DFT results

Formula & Symmetry & System & Method & Remark & Result \\
\hline
SrCaOsH6 & F-43m & Co substituting for Os, 1 in 4 & mBJ & - & total spin magnetic moment of the cell 1 μB; maximum atom-resolved spin moment 0.686 μB \\
ordered Cd$_{0.25}$Mg$_{0.5}$Zn$_{0.25}$Te & Cm & point defect In$_{\mathrm{Mg}}$ (site 2 of 2), 12.5% In & HSE06 & doubtful & total spin magnetic moment of the cell 0.493 μB; maximum atom-resolved spin moment 0.134 μB \\
YGa$_{2}$Al$_{3}$N$_{6}$ (yttrium gallium aluminum nitride) & Cm & point defect V$_{\mathrm{Al}}^{×}$ (site 3 of 3), 36-atom cell & PBE & - & total spin magnetic moment of the cell 2.999 μB; maximum atom-resolved spin moment 0.462 μB \\
MgCaZnO$_{3}$ (magnesium calcium zinc oxide) & P3m1 & point defect V$_{\mathrm{Zn}}^{×}$, 24-atom cell & PBE & - & total spin magnetic moment of the cell 2 μB; maximum atom-resolved spin moment 0.267 μB \\
CaCd2P2 & P-3m1 & Al substituting for Cd, 1 in 12 & PBE+D3(BJ) & doubtful & total spin magnetic moment of the cell 0.308 μB; maximum atom-resolved spin moment 0.027 μB \\
Sn$_{2}$PtSe$_{6}$ (tin platinum selenide) & P$\bar{3}$m1 & point defect Ga$_{\mathrm{Sn}}$, 1 in 8 & PBE & doubtful & total spin magnetic moment of the cell 0.000 μB; maximum atom-resolved spin moment 0.000 μB \\
CuCrS$_{2}$ (copper chromium sulfide) & R3m & point defect Sn$_{\mathrm{Cr}}$, 1 in 7 & PBE & - & total spin magnetic moment of the cell 17 μB; maximum atom-resolved spin moment 2.982 μB \\
beta-Ge$_{3}$N$_{4}$ & P6$_{3}$/m & point defect C$_{\mathrm{N}}$ (site 1 of 2), 6.25% C & PBE & - & total spin magnetic moment of the cell 1 μB; maximum atom-resolved spin moment 0.840 μB \\
ordered Mg$_{0.5}$Zn$_{0.5}$O & P$\bar{4}$m2 & point defect Ag$_{\mathrm{Mg}}$, 1 in 8 & r²SCAN & - & total spin magnetic moment of the cell 1 μB; maximum atom-resolved spin moment 0.321 μB \\
WMoO6 & Pc & V substituting for W, 1 in 4 & revPBE & doubtful & total spin magnetic moment of the cell 0.376 μB; maximum atom-resolved spin moment 0.038 μB \\
Cd$_{2}$HgS$_{3}$ (cadmium mercury sulfide) & P3m1 & point defect Cu$_{\mathrm{Hg}}$, 1 in 4 & PBE & doubtful & total spin magnetic moment of the cell 0.444 μB; maximum atom-resolved spin moment 0.147 μB \\
ordered Si$_{1.5}$Ge$_{1.5}$N$_{4}$ & Pm & point defect V$_{\mathrm{N}}^{×}$ (site 2 of 8), 28-atom cell & r²SCAN & - & total spin magnetic moment of the cell 1 μB; maximum atom-resolved spin moment 0.218 μB \\
MgCd3O4 & Amm2 & Ag substituting for Mg, 1 in 4 & LDA & - & total spin magnetic moment of the cell 0.978 μB; maximum atom-resolved spin moment 0.292 μB \\
alpha-Si$_{3}$N$_{4}$ & P31c & vanadium incorporated on the Si sublattice (site 1 of 2), 1 in 12 & LDA & - & total spin magnetic moment of the cell 1 μB; maximum atom-resolved spin moment 0.921 μB \\
Ge$_{2}$Si$_{5}$ & Imm2 & point defect Cu$_{\mathrm{i}}^{×}$, 28-atom cell & LDA & doubtful & total spin magnetic moment of the cell 0.000 μB; maximum atom-resolved spin moment 0.000 μB \\
pseudocubic CdIn$_{2}$Se$_{4}$ & - & point defect V$_{\mathrm{Cd}}^{×}$, 28-atom cell & PBEsol & - & total spin magnetic moment of the cell 2 μB; maximum atom-resolved spin moment 0.278 μB \\
Rb$_{3}$Cr$_{2}$Cl$_{9}$ (rubidium chromium chloride) & P6$_{3}$/mmc & point defect Cr$_{\mathrm{i}}^{×}$, 28-atom cell & LDA & - & total spin magnetic moment of the cell 18 μB; maximum atom-resolved spin moment 4.139 μB \\
ordered In$_{0.75}$Ga$_{0.25}$P$_{0.75}$Sb$_{0.25}$ & Pm & point defect In$_{\mathrm{i}}^{×}$, 32-atom cell & PBE+D3(BJ) & doubtful & total spin magnetic moment of the cell 0.000 μB; maximum atom-resolved spin moment 0.000 μB \\
BaThBr$_{6}$ (barium thorium bromide) & Pmma & point defect Sc$_{\mathrm{Th}}$, 1 in 4 & r2SCAN+D3(BJ) & - & total spin magnetic moment of the cell 0.998 μB; maximum atom-resolved spin moment 0.137 μB \\
NaBeSb (sodium beryllium antimonide) & P6$_{3}$/mmc & point defect Al$_{\mathrm{Be}}$, under -1.6% of biaxial strain in the (0001) plane, 1 in 8 & AM05 & doubtful & total spin magnetic moment of the cell 0.332 μB; maximum atom-resolved spin moment 0.019 μB \\
Si$_{2}$GeN$_{4}$ & P2$_{1}$/m & point defect C$_{\mathrm{N}}$ (site 2 of 4), 1 in 16 & PBEsol & - & total spin magnetic moment of the cell 0.999 μB; maximum atom-resolved spin moment 0.354 μB \\
K$_{6}$Cl$_{5}$Br & C2/m & point defect S$_{\mathrm{Cl}}$ (site 1 of 3), 20% S & TPSS & - & total spin magnetic moment of the cell 1 μB; maximum atom-resolved spin moment 0.810 μB \\
SiCO$_{4}$ & C222$_{1}$ & point defect B$_{\mathrm{C}}$, 1 in 4 & r²SCAN & - & total spin magnetic moment of the cell 1 μB; maximum atom-resolved spin moment 0.161 μB \\
ordered Sn$_{0.5}$Si$_{0.5}$O$_{2}$ & Cmmm & point defect N$_{\mathrm{O}}$ (4-fold site), 25% N & r²SCAN & - & total spin magnetic moment of the cell 1 μB \\
TiSnS$_{3}$Se & P3m1 & point defect Bi$_{\mathrm{Sn}}$, 1 in 4 & r²SCAN & doubtful: the moment doesn't fit the electron count, so bands are partly filled on this k-mesh & total spin magnetic moment of the cell 0.556 μB; maximum atom-resolved spin moment 0.046 μB \\
Al$_{2}$O$_{3}$ (aluminum oxide) & R3m & point defect V$_{\mathrm{Al}}^{×}$ (5-fold site), 35-atom cell & r2SCAN+D3(BJ)-ATM & - & total spin magnetic moment of the cell 3 μB; maximum atom-resolved spin moment 0.514 μB \\
ZrSiC$_{2}$ & P3m1 & point defect As$_{\mathrm{C}}$ (site 6 of 6), 1 in 18 & TPSS & doubtful: the moment doesn't fit the electron count, so bands are partly filled on this k-mesh & total spin magnetic moment of the cell 0.622 μB; maximum atom-resolved spin moment 0.104 μB \\
ordered AlSe$_{0.75}$S$_{0.25}$ & P3m1 & point defect Fe$_{\mathrm{Al}}$ (site 2 of 4), 1 in 16 & LAK & doubtful & total spin magnetic moment of the cell 5 μB \\
ordered Hf$_{0.25}$Zr$_{0.5}$Ti$_{0.25}$O$_{2}$ & Cmmm & point defect P$_{\mathrm{O}}$ (next to 1 Hf and 2 Zr), 1 in 16 & PBEsol & - & total spin magnetic moment of the cell 0.999 μB; maximum atom-resolved spin moment 0.308 μB \\
ordered Ga$_{0.625}$Al$_{0.375}$Se & P3m1 & point defect Si$_{\mathrm{Al}}$ (site 2 of 3), 1 in 12 & r2SCAN+rVV10 & doubtful: the moment doesn't fit the electron count, so bands are partly filled on this k-mesh & total spin magnetic moment of the cell 0.739 μB; maximum atom-resolved spin moment 0.098 μB \\
InGaPSb & P3m1 & Sn substituting for Ga (next to 4 P), 25% Sn & PBEsol & doubtful & total spin magnetic moment of the cell 0.103 μB; maximum atom-resolved spin moment 0.029 μB \\
Ga$_{6}$P$_{5}$As & Cm & point defect V$_{\mathrm{Ga}}^{×}$ (site 6 of 6), 36-atom cell & HSE03 & doubtful & total spin magnetic moment of the cell 1 μB \\